Calculated properties

1. W2SeTe3 (C2/m): r²SCAN+rVV10 (remark: doubtful: it includes the strain energy of another functional's geometry) total energy minus that of the Imm2 configuration in which 36% of pairs are unlike -1.653 meV atom⁻¹